{"compound": "MgZn4O5", "space_group": "R3m", "system": "+1.5% biaxial strain in the (0001) plane", "method": "rigid-ion Morse (force field)", "cell volume per atom [A^3/atom]": 11.9}
{"compound": "NbTaNa2O6", "space_group": "Pm", "method": "LDA", "remark": "doubtful: it includes the strain energy of another functional's geometry", "heat of formation [eV per atom]": -2.97}
{"compound": "ordered Sn0.0625Si0.4375Ge0.5", "space_group": "Pm", "system": "-2% biaxial strain in the (100) plane", "method": "PBEsol", "longest Si bond length in the first coordination shell [Å]": 2.426, "(100) out-of-plane strain [%]": 1.371}
{"compound": "CrSSe", "system": "sheet", "method": "PBE", "nearest-neighbor distance averaged over all atoms [Å]": 2.386, "vertical distance between the top and bottom atoms [Å]": 2.854, "cell parameter a [Å]": 3.379, "mean distance d_avg of the 6 nearest atoms from the Cr site [Å]": 2.422}
{"compound": "NaLaZr2O6", "space_group": "P4/mmm", "method": "MACE-MPA-0 (machine-learned potential)", "heat of formation [eV per atom]": -3.25}
{"compound": "NbS2", "space_group": "P63/mmc", "observed": "NbS2 (phase not stated): formation enthalpy = -356 kJ/mol (298.15 K)", "method": "PBE+D3(BJ)", "heat of formation [eV per atom]": -1.17}
{"compound": "PbFCl-type BaFI", "system": "-0.75% uniaxial strain along [110]", "method": "r2SCAN", "minimum optical phonon frequency ω_min at the Γ point (imaginary modes negative) [cm^-1]": 64.45, "one-third of the trace of the high-frequency dielectric tensor": 3.468, "n∞ (orientational average)": 1.862}
{"compound": "AlGaAsSb", "space_group": "P3m1", "method": "PBEsol", "cell volume per atom [A^3/atom]": 26.1}
{"compound": "Hf5C2N3", "space_group": "I4/mmm", "system": "+1.2% uniaxial strain along [001]", "method": "PBEsol", "⟨ε⊥⟩ [%]": -0.173}
{"compound": "TiCs2F6", "space_group": "P-3m1", "system": "on the lattice of Tl2TiF6", "method": "PBE", "computed lowest direct bandgap [eV]": 5.046}
{"compound": "In6SbAs2P3", "space_group": "P31m", "system": "+2% biaxial strain in the (0001) plane, other dimensions held", "method": "PBE", "elastic strain energy [meV/atom]": 8.470, "direction-averaged in-plane stress σip (positive for tension) [GPa]": 2.229}
{"compound": "vacancy-ordered double perovskite SnCs2Cl6", "space_group": "Fm-3m", "method": "PBEsol", "VRH Poisson's ratio": 0.266, "speed of sound (longitudinal, polycrystalline) [km/s]": 2.315, "polycrystalline transverse sound velocity [km/s]": 1.307, "Debye characteristic temperature from elastic data [K]": 138.1}
{"compound": "Ga2Al2B3As7", "space_group": "I-4m2", "system": "+2.4% uniaxial strain along [100]", "method": "PBEsol", "harmonic average of the effective mass of holes over crystal directions [m0]": 0.195, "elastic strain energy [meV/atom]": 4.848, "uniaxial stress (tension positive) [GPa]": 3.428}
{"compound": "Bi2MnSe4", "space_group": "C2/m", "method": "PBEsol", "remark": "doubtful: the gap is so narrow that the bands may be crossed or inverted", "computed band-gap energy [eV]": 0.05}
{"compound": "TiBaS3", "space_group": "P6_3/mmc", "method": "LDA", "heat of formation [eV per atom]": -1.87}
{"compound": "BAl2As2Sb", "space_group": "Cm", "method": "WC", "remark": "doubtful: the gap is so narrow that the bands may be crossed or inverted", "computed band-gap energy [eV]": 0.02}